| Crystal | System | Functional | Hirshfeld charge on the Ta atom [e] | Least positive Hirshfeld charge on one Cl atom [e] | Most positive Hirshfeld charge on one Cl atom [e] | Hirshfeld spin population on the Ta atom | Lowest Hirshfeld spin population on one Cl atom | Highest Hirshfeld spin population on one Cl atom |
|---|---|---|---|---|---|---|---|---|
| gaseous Ta(GeH3)Cl4⁺ | doublet, rearranged, cation of: tetrachloro(germyl)tantalum | ωB97X-D3(BJ) | 0.62 | -0.08 | 0.04 | 0.78 | 0.01 | 0.10 |